Calculated properties

Q: What does r2SCAN meta-GGA give for CaLaN4 in C2?
A: The interband ε<sub>2</sub> at 0.5 eV is 59, the interband ε<sub>2</sub> at 0.75 eV is 14, the interband ε<sub>2</sub> at 1 eV is 5.2, the interband ε<sub>2</sub> at 1.25 eV is 2.3, the interband ε<sub>2</sub> at 1.5 eV is 1.3 and the interband ε<sub>2</sub> at 2 eV is 0.67.

Task: estimate the r²SCAN+rVV10 result for FeSn<sub>2</sub>(CN)<sub>6</sub> in #147.
Answer: electron density-of-states effective mass 5.0 m_e, 300 K effective density of conduction-band states N<sub>C</sub> 2.8e+20 per cm³, splitting between the lowest and second-lowest conduction bands 0.07 eV, hole mass 2.8 m_e, valence band DOS mass 2.9 m_e and N<sub>V</sub> (300 K) 1.3e+20 per cm³